| formula | space group | theory | result |
|---|---|---|---|
| La2Te3Y | Immm | r2SCAN+rVV10 | field gradient Vzz (La) -2.01 ×10²¹ V/m²; field gradient's asymmetry (La) 0.18; quadrupole coupling size (La) 10.0 MHz; highest NQR line (La) 2.14 MHz; field gradient Vzz (Y) 2.93 ×10²¹ V/m²; field gradient's asymmetry (Y) 0.02 |
| AlBa2O6Pa | Fm-3m | DFT-r2SCAN | field gradient Vzz (Ba) 0.00 ×10²¹ V/m²; field gradient Vzz (Al) 0.00 ×10²¹ V/m²; field gradient Vzz (Pa) 0.00 ×10²¹ V/m²; field gradient Vzz (O) 1.12 ×10²¹ V/m²; field gradient's asymmetry (O) 0.00; quadrupole coupling size (O) 0.695 MHz |
| CdCePd6 | P4/mmm | DFT-r2SCAN | field gradient Vzz (Cd) 2.09 ×10²¹ V/m²; field gradient's asymmetry (Cd) 0.00 |
| Ba2CuIn6Ni | R-3m | DFT-r2SCAN | field gradient Vzz (In) -11.4 ×10²¹ V/m²; field gradient's asymmetry (In) 0.45; quadrupole coupling size (In) 212 MHz; highest NQR line (In) 34.8 MHz |
| HLuPb | P-6m2 | DFT-r2SCAN | field gradient Vzz (H) -0.72 ×10²¹ V/m²; field gradient's asymmetry (H) 0.00; quadrupole coupling size (H) 0.050 MHz; highest NQR line (H) 0.037 MHz |
| Ag3Ba5Sr | C2/m | DFT-r2SCAN | field gradient Vzz (Sr) 5.80 ×10²¹ V/m²; field gradient's asymmetry (Sr) 0.33; quadrupole coupling size (Sr) 42.8 MHz; highest NQR line (Sr) 7.07 MHz |
| BiRh | Pnma | DFT-r2SCAN | field gradient Vzz (Rh) 1.49 ×10²¹ V/m²; field gradient's asymmetry (Rh) 0.63; field gradient Vzz (Bi) 29.6 ×10²¹ V/m²; field gradient's asymmetry (Bi) 0.70; quadrupole coupling size (Bi) 302 MHz; highest NQR line (Bi) 48.4 MHz |
| Fe2Se4V | Cm | r2SCAN+rVV10 | field gradient Vzz (V) -3.80 ×10²¹ V/m²; field gradient's asymmetry (V) 0.35; quadrupole coupling size (V) 4.77 MHz; highest NQR line (V) 1.01 MHz |
| Ta3RuAl2C | Fd-3m | DFT-r2SCAN | field gradient Vzz (C) -0.49 ×10²¹ V/m²; field gradient's asymmetry (C) 0.00 |
| AuCHf3 | Pm-3m | DFT-r2SCAN | field gradient Vzz (Hf) -55.1 ×10²¹ V/m²; field gradient's asymmetry (Hf) 0.00; quadrupole coupling size (Hf) 4488 MHz; highest NQR line (Hf) 962 MHz; field gradient Vzz (Au) 0.00 ×10²¹ V/m²; field gradient Vzz (C) 0.00 ×10²¹ V/m² |
| C14H32I4P2Se2 | P-1 | r2SCAN+rVV10 | field gradient Vzz (P) 3.66 ×10²¹ V/m²; field gradient's asymmetry (P) 0.56; field gradient Vzz (Se) -45.7 ×10²¹ V/m²; field gradient's asymmetry (Se) 0.70 |
| BaO6TiU | P2_1/c | DFT-r2SCAN | field gradient Vzz (Ba) -8.73 ×10²¹ V/m²; field gradient's asymmetry (Ba) 0.08; quadrupole coupling size (Ba) 49.8 MHz; highest NQR line (Ba) 24.9 MHz; field gradient Vzz (U) 78.1 ×10²¹ V/m²; field gradient's asymmetry (U) 0.47 |